[RPBE//rev-vdW-DF2] reaction NH2* + O* → NH* + OH* on the Ir(100) surface (remark: not checked against measurements): surface reaction energy ΔE, each adsorbate in its own cell = 0.23 eV
[rev-vdW-DF2] NH2 adsorbed on Ru(10-15) precovered with 1.2 dmbd per nm², 1.69 nm² cell, dmbd: 2,3-dimethylbutadiene (remark: this method missed its lab check on clean surfaces): ΔE_form (ref. NH3(g) and H2(g)) = -1.27 eV
[LAK on r2SCAN geometries] 4H-SiC (P63mc) with Be on 2.78% of the C sites (1.3×10²¹ cm⁻³), periodic array of neutral dopants, site beside 4 Si (quasi-cubic), at the undoped r2SCAN lattice, site symmetry 3m, no spin-orbit coupling (remark: not checked against measurements; another form is close in energy, and other methods may prefer it; the valence band edge is ill-defined): computed mean energy of the third-lowest minority-spin impurity band in the gap (above the valence band edge) = 1.78 eV, computed bottom of the third-lowest minority-spin impurity band in the gap (above the valence band edge) = 1.46 eV, computed top of the third-lowest minority-spin impurity band in the gap (above the valence band edge) = 2.02 eV, filling of the third-lowest minority-spin impurity band in the gap = 0.0 %, share on Be of the third-lowest minority-spin impurity band in the gap = 26 %, share on Be's neighbors of the third-lowest minority-spin impurity band in the gap = 33 %
[HSE06 ΔSCF on r2SCAN+rVV10 geometries] bare Si0.5Ge0.5(100) in the p(2×2) buckled-dimer reconstruction, Si atom (in SiH3; bonded to 3 H, and to Si of the surface) of reacted Si2H6 (split into SiH3 (on Si) and SiH3 (on Ge)), coverage 0.82 × 10¹⁴ cm⁻² (remark: its lab check passed, but had no case like this; one random arrangement of the alloy; other products may be lower): BE(Si 2p3/2) relative to E_vac of the surface prior to adsorption (single-line experimental calibration) = 104.79 eV, Si 2p3/2 chemical shift referenced to the substrate's own Si 2p3/2 line = 0.57 eV